{"formula": "α-cristobalite SiO2(101) with 4.9 Si-H per nm²", "case": "reaction Ru(tmm)(CO)3 → Ru(tmm)(CO)2* + CO (Ru(tmm)(CO)3 = tricarbonyl(trimethylenemethane)ruthenium), 1.63 nm² cell", "xc": "r2SCAN+rVV10", "remark": "this method missed its lab check on barriers; a higher saddle may lie on the way", "activation barrier (from the adsorbed state) [eV]": 1.89, "transition-state energy (relative to the separated reactants) [eV]": 1.47}
{"formula": "alpha-Al2O3", "sg": "R-3c", "case": "vacancy of Al, charge +3, spin 2, about C1 symmetry, nucleus: O with 4 Al at 1.89 to 2.05 Å, 4.46 Å from the atom with the most spin", "xc": "HSE06", "remark": "a lower, rearranged state exists; the state is in doubt; the ground state is unsure", "net p spin on the atom (in its PAW sphere) [electrons]": 0.217}
{"formula": "AlHBr₂ → AlBr₂ + H (gas phase)", "xc": "r2SCAN-D4//ωB97X-D3(BJ)", "remark": "not checked against measurements", "bond dissociation energy at 0 K [eV]": 3.31}
{"formula": "the aqueous equilibrium [In(H2O)6]³⁺ + HPO4²⁻ ⇌ [In(HPO4)(H2O)5]⁺ + H2O", "case": "ligand, in any protonation state: phosphate", "xc": "PBE0-D3(BJ)/SMD//B3LYP-D4 with 12 explicit outer waters", "remark": "the same calculation in ωB97M-V/SMD missed its lab check; the method's mean absolute error on like measurements is 2.2 log units", "log10 of the binding constant at 25 °C": 8.1}
{"formula": "amorphous In-Ga-Zn oxide (In:Ga:Zn = 1:1:2)", "case": "O atom (bonded to 1 Ga and 2 Zn; 3.70 Å from the defect) at an O vacancy holding two H (charge +2; as one H on metal and a hydroxyl; the missing O was bonded to 1 In, 1 Ga and 2 Zn; nearest metals In at 2.0 Å, Zn at 2.2 Å, Zn at 2.4 Å, Ga at 2.6 Å and Zn at 3.5 Å)", "xc": "LAK on r2SCAN geometries", "remark": "such values missed their lab check; a learned potential made the glass; includes a lasting rearrangement of the glass", "quadrupole coupling C_Q of ¹⁷O [MHz]": 3.75}
{"formula": "pair of neutral Br and Pd atoms in vacuum", "case": "ΔE = E_pair − ΣE_atom, lowest electronic state identified", "xc": "scalar-relativistic MP2", "remark": "not checked against measurements", "interaction energy (1.1 Å apart) [eV]": 110.2, "interaction energy (1.2 Å apart) [eV]": 68.08, "interaction energy (1.3 Å apart) [eV]": 41.98, "interaction energy (1.4 Å apart) [eV]": 25.56, "interaction energy (1.5 Å apart) [eV]": 15.07, "interaction energy (1.6 Å apart) [eV]": 8.345}
{"formula": "one Ga atom on suspended single-layer 1H-MoS₂ with one O substituting for S on the upper side", "case": "adsorption geometry, approach from the underside", "xc": "r2SCAN+rVV10", "remark": "this method missed its lab check", "height above the sheet's mid-plane [Å]": -3.45}
{"formula": "β-Si₃N₄", "case": "O incorporated on the N sublattice adjacent to P incorporated on the Si sublattice (O_N–P_Si), charge -1, spin 1/2, on the N site with 3 Si at a mean 1.73 Å, about C1 symmetry, nucleus: P with 2 N at 1.74 to 1.76 Å, part of the defect and with the most spin", "xc": "DD-PBE0 on HSE06 geometries", "remark": "this charge is never the stable one; the isotropic part lacks core polarization", "isotropic ³¹P hyperfine coupling a [MHz]": 322, "axial ³¹P hyperfine coupling b (A∥ = a + 2b) [MHz]": 263}
{"formula": "gaseous HfH2⁺", "case": "doublet, cation of: hafnium dihydride", "xc": "ωB97X-D3(BJ)", "Hf-H distance (center to ligand) [Å]": 1.786, "H-Hf-H angle [degrees]": 104}
{"formula": "O_i in low-density a-InGaZnO₄ (ρ = 5.53 g/cm³)", "case": "peroxo site, q = 0 geometry: d(O–Ga) = 1.87 Å, d(O–Zn) = 1.95 Å, d(O′–Zn) = 1.96 and 2.19 Å, EF = EC, vs. ½O₂", "xc": "r2SCAN", "remark": "a learned potential made the glass; not checked against measurements, and a related check on crystals missed; a single hole may be bound too weakly; one site in one model", "formation energy (charge -1) [eV]": -0.21}
{"formula": "gas-phase abstraction Pt(MeCp)(CH3)3 + OH → Pt(cyclo[C(CH2)CHCHCHCH])(CH3)3 + H2O", "xc": "ωB97X-D3(BJ)", "activation entropy at 298 K and 1 bar (from separated reactants, doublet path) [J/(mol K)]": -150.1, "zero-point contribution to the activation enthalpy (from separated reactants, doublet path) [kJ/mol]": -3.2}
{"formula": "pair of neutral Rb and I atoms in vacuum", "case": "lowest electronic state found, head-on collision, vs. center-of-mass energy", "xc": "scalar-relativistic CCSD(T)", "remark": "not checked against measurements", "distance of closest approach (at 1000 eV) [Å]": 0.699, "distance of closest approach (at 3000 eV) [Å]": 0.4903}
{"formula": "Al(C₂H₅)₂I on Al-terminated Al₃Ta(110)", "xc": "rev-vdW-DF2", "remark": "some starts fell apart, so it may be short-lived", "zero-point energy change on adsorption [eV]": 0, "net Bader charge on the adsorbate [e]": -0.87, "work function change on adsorption (one adsorbate per 1.4 nm²) [eV]": 0.06, "highest harmonic wavenumber of the adsorbate [cm-1]": 2997}
{"formula": "CaHfO₃ crystallizing in the ilmenite structure type", "case": "at zero stress", "xc": "PBEsol", "remark": "not checked against measurements; the ilmenite-type cell's phonons weren't tested", "energy relative to the perovskite phase [meV per formula unit]": 128.2}
{"formula": "bare AlN(10-10)", "case": "band of the antisymmetric deformation of CH3 bonded to Al and Si (mixed with the antisymmetric deformation of CH3 bonded to Si; 2 modes per cell) at the reacting site after the step SiMe3(NMe2) → SiMe3* + NMe2*, A_cell = 0.9 nm²", "xc": "PBEsol", "remark": "not checked against measurements; the product may have lower forms", "infrared intensity (per cell, field normal to the surface) [km/mol]": 1.6}
{"formula": "the aqueous equilibrium [Zn(H2O)6]²⁺ + NCS⁻ ⇌ [Zn(NCS)(H2O)5]⁺ + H2O", "case": "ligand, in any protonation state: thiocyanate", "xc": "DLPNO-CCSD(T)/CBS//B3LYP-D4 plus ωB97M-V/SMD solvation with no outer waters", "remark": "the same calculation in ωB97M-V/SMD missed its lab check; the method's mean absolute error on like measurements is 9.5 log units", "log10 of the binding constant at 25 °C": 4.8}
{"formula": "anatase-phase TiO₂", "case": "(001) film at +3% biaxial strain, space group P41212, the ideal anatase cell's axes a ≤ b", "xc": "LDA", "remark": "the same calculation in PBEsol on the r2SCAN+rVV10 structure missed its lab check", "optical permittivity along a": 6.91, "optical permittivity along b": 6.91, "optical permittivity along c": 6.49}
{"formula": "vacancy-compensated Gd-doped Pca2₁ ZrO₂, Gd on 6.25% of cation sites and vacancies on 1.56% of O sites", "case": "(001) layer under equibiaxial strain of +1%, one Zr₃₀Gd₂O₆₃ special quasi-random cell, domain-wall-free switching through Pbcm with oxygen displaced across the cation layers", "xc": "HSE06 on r2SCAN+rVV10 geometries", "remark": "not checked against measurements", "switching barrier [meV per formula unit]": 186.4}
{"formula": "gaseous SnH2Me", "case": "name: dihydrido(methyl)tin", "xc": "ωB97M-V//ωB97X-D3(BJ)", "remark": "not checked against measurements", "vertical ionization energy [eV]": 7.88, "adiabatic ionization energy [eV]": 7.07, "vertical electron affinity [eV]": 1.09, "adiabatic electron affinity [eV]": 1.70, "anion vertical detachment energy [eV]": 2.13}
{"formula": "clean Ru(0001)", "case": "full inhibitor layer of pinacolborane (bound by HBpin → BC6H12O2* + ½ H2), supercell area 1.57 nm², surface density 2.5 molecules per nm²", "xc": "optB88-vdW//r2SCAN+rVV10", "remark": "r2SCAN+rVV10 missed its lab check on layers' densities and losses", "mean reaction energy per molecule [eV]": -1.03, "reaction energy of putting back the most weakly held molecule [eV]": -0.85}
{"formula": "gas-phase dissociative electron attachment e⁻ + InMe(OEt) → InMe⁻ + OEt", "xc": "CCSD(T)//ωB97X-D3(BJ)", "remark": "not checked against measurements; a structure keeps a stray imaginary mode", "thermochemical threshold energy at 0 K [eV]": 1.71}
{"formula": "h-BN", "case": "Si incorporated on the B sublattice (Si_B)", "xc": "HSE06", "distance from the Si atom to its nearest neighbour, N (charge +1) [Å]": 1.66, "displacement of the Si atom from the lattice site (charge +1) [Å]": 0.83, "distance from the Si atom to its nearest neighbour, N (charge 0) [Å]": 1.68, "displacement of the Si atom from the lattice site (charge 0) [Å]": 0.56, "distance from the Si atom to its nearest neighbour, N (charge -1) [Å]": 1.73, "displacement of the Si atom from the lattice site (charge -1) [Å]": 0.89}
{"formula": "the reaction SiClI* → SiCl* + I* on Si-terminated tetragonal WSi2(112)", "xc": "rev-vdW-DF2", "remark": "the saddle is mainly another motion than the bond's breaking", "Si-I distance in the transition state (breaking bond) [Å]": 2.62, "magnitude of the transition state's imaginary frequency (rigid slab) [cm-1]": 17, "net Bader charge on the adsorbate in the transition state [e]": -0.26, "zero-point correction to the forward barrier [eV]": -0.01}
{"formula": "Zn at the coincidence interface of Ru(0001) with β-Si3N4(0001)", "case": "one solute atom per 1.58 nm², matched at 25:3 surface cells, rotated by 30°, Si3N4 strained by 2.6% and 2.6%", "xc": "PBEsol", "remark": "the same calculation in r2SCAN missed its lab check; an idealized interface, with no sites tried inside the Si3N4", "Rice-Wang change in the work of separation per solute atom (negative if embrittling) (solute on the Ru fracture surface) [eV]": -0.28}
{"formula": "Si dangling bond back-bonded to one Ge, one O and one Si near the interface of HfO₂/SiO₂ on Si₀.₅Ge₀.₅(001) pseudomorphically strained to Si", "case": "0.7 Å into the Si0.5Ge0.5 from interface 1, the upper (001) face of Si0.5Ge0.5 against SiO2, total charge 0, reaction: Si• + H2O → Si-OH + H", "xc": "RPBE", "remark": "one path at one site in one model; the released atom ends up bonded, not free; not checked against measurements", "energy of the initial state relative to the neutral dangling bond alone and H2O in the gas [eV]": -0.98, "energy of the transition state relative to the neutral dangling bond alone and H2O in the gas [eV]": 0.79}
{"formula": "hydrogenated amorphous silicon carbonitride (SiCN:H) with 39% H (modelled as Si36N22C28H54)", "case": "one Ar atom, at one cell's bottleneck, in a ring of 13 Si, 10 C and 3 N atoms, centred 1.73 Å from the nearest atom of the undisturbed glass, closest contact Ar to H 2.40 Å, at the transition state", "xc": "r2SCAN+rVV10", "remark": "the glass is a bond-switching model; the top is approximate, as no saddle converged", "Bader charge of Ar [e]": -0.02, "largest displacement of an atom of the glass [Å]": 2.64, "strain energy of the glass [eV]": 0.37}
{"formula": "C54 TiSi2", "sg": "Fddd", "case": "Al on Ti's site", "xc": "RPBE", "remark": "not checked against measurements", "lowest principal value of the elastic dipole (positive if it expands the crystal) [eV]": -1.1, "middle principal value of the elastic dipole (positive if it expands the crystal) [eV]": 1.7, "highest principal value of the elastic dipole (positive if it expands the crystal) [eV]": 4.0}
{"formula": "bare W(110)", "case": "reaction HfCp(OMe)3 → C8H13HfO3* + H* (by C-H scission; HfCp(OMe)3 = (cyclopentadienyl)trimethoxohafnium) at a full inhibitor layer of aniline (bound by aniline → C6H6N* + ½ H2; 2.0 per nm²), less one molecule per cell,, 1.48 nm² cell", "xc": "r2SCAN+rVV10", "remark": "not checked against measurements", "transition-state energy (relative to the separated reactants) [eV]": -2.42, "activation barrier (from the adsorbed state) [eV]": 0.66, "shift of the transition-state energy by the inhibitor (inhibited less uninhibited surface, each at its best site) [eV]": 0.88, "reaction energy (from the separated reactants to the adsorbed products) [eV]": -3.55}
{"formula": "amorphous Ga₂O₃", "case": "O atom (of those within 4 Å) whose 1s level changes most at an O vacancy holding one H (charge +1)", "xc": "HSE06 on r2SCAN geometries", "remark": "such values missed their lab check; a learned potential made the glass; some sites include a lasting rearrangement of the glass", "size of the quadrupole coupling C_Q of ¹⁷O (mean over 12 sites) [MHz]": 5.96, "size of the quadrupole coupling C_Q of ¹⁷O (lowest of 12 sites) [MHz]": 4.37, "size of the quadrupole coupling C_Q of ¹⁷O (highest of 12 sites) [MHz]": 7.54, "scatter (1σ) of the size of the quadrupole coupling C_Q of ¹⁷O (over 12 sites) [MHz]": 0.99}
{"formula": "polar orthorhombic (Pca21) Hf0.5Zr0.5O2 with Al on 12.5% of the cation sites, Ti on 6.25% of the cation sites and compensating vacancies on 3.12% of the O sites", "case": "stress-free, one quasi-random Hf13Zr13Al4Ti2O62 cell, uniform polarization reversal with the polar and spacer layers swapping roles", "xc": "r2SCAN+rVV10", "remark": "this method missed its lab check; a more distorted form of the stress-free polar phase is lower; real films switch at far lower fields", "intrinsic coercive field from the path's steepest slope (forward) [MV/cm]": 11.9, "intrinsic coercive field from the path's steepest slope (backward) [MV/cm]": 7.2}
{"formula": "2H-MoS2", "sg": "P63/mmc", "case": "Al on Mo's site", "xc": "r2SCAN+rVV10 with HSE06 band edges", "remark": "the carriers may be the host's own; this method missed its lab check on levels", "zero phonon line (electron capture at charge 0) [eV]": 1.05, "relaxation energy (electron capture at charge 0) [eV]": 0.04, "emission width at 300 K (electron capture at charge 0) [eV]": 0.10}
{"formula": "splitting of SiClCH₃* into CH₃* and SiCl* on the NbSi₂(10-12) surface with silicon as the outermost layer", "xc": "RPBE//rev-vdW-DF2", "remark": "the surface itself rearranges", "activation barrier from the adsorbed reactant [eV]": 1.17}